First-principles data

We ran DFT-LDA on NiSn₂ (space group #166) (on the lattice of AuSn2) (remark: doubtful) and found that its mean Fermi velocity is 7.729 10⁵ m/s. When NiAs-type ScTe (space group #194) is calculated with DFT (PBEsol) (remark: doubtful), the mean Fermi velocity is 3.126 10⁵ m/s. When ZnAg (space group #129) is calculated with r2SCAN meta-GGA (remark: doubtful), the mean Fermi velocity is 11.82 10⁵ m/s. We ran DFT-LDA on BiSbAs₂ (space group #160) (remark: doubtful) and found that its mean Fermi velocity is 5.038 10⁵ m/s. When Sc2AgGa (space group Fm-3m) is calculated with OFR2, the mean Fermi velocity is 3.108 10⁵ m/s. We ran vdW-DF on CaYGaSi (space group Amm2) (remark: doubtful) and found that its mean Fermi velocity is 2.758 10⁵ m/s. We ran WC on InGa₂Al (space group #123) (remark: doubtful) and found that its mean Fermi velocity is 11.35 10⁵ m/s. We ran DFT-LDA on Pt3Cu (space group Cmmm) (remark: doubtful) and found that its mean Fermi velocity is 4.628 10⁵ m/s. We ran WC on LuSi (space group #63) (remark: doubtful) and found that its mean Fermi velocity is 4.989 10⁵ m/s. When Ba2AgGa (space group R3m) is calculated with r2SCAN meta-GGA (remark: doubtful), the mean Fermi velocity is 2.921 10⁵ m/s. When L12 TiPd₃ (-1.5% biaxial strain in the (111) plane) is calculated with AM05, the mean Fermi velocity is 2.070 10⁵ m/s. When SrCu (space group #166) is calculated with vdW-DF2 (remark: doubtful), the mean Fermi velocity is 5.021 10⁵ m/s. We ran vdW-DF-cx on CaZrCo₂ (space group #123) (on the lattice of CaZrIr2) (remark: doubtful) and found that its mean Fermi velocity is 2.834 10⁵ m/s. We ran r2SCAN meta-GGA on TiGe (space group #123) (remark: doubtful) and found that its mean Fermi velocity is 4.064 10⁵ m/s. When α-Co (space group #194) (+2% uniaxial strain along [1-100], other dimensions held) is calculated with mBEEF (remark: doubtful), the mean Fermi velocity is 3.604 10⁵ m/s. We ran DFT-LDA on Ag₂InGa (space group #123) (on the lattice of Mg2InGa) (remark: doubtful) and found that its mean Fermi velocity is 10.04 10⁵ m/s.